Calculated properties

crystal & system & functional & mean Bader charge of Ga [e] & mean Bader charge of Hf [e] & mean Bader charge of Sr [e] & mean Bader charge of N [e] \\
\hline
zinc blende GaN with Sr on 12.5% of the cation sites and Hf on 12.5% of the cation sites & stress-free, one quasi-random Ga36Sr6Hf6N48 cell & r2SCAN+rVV10 & 1.61 & 2.29 & 1.44 & -1.68 \\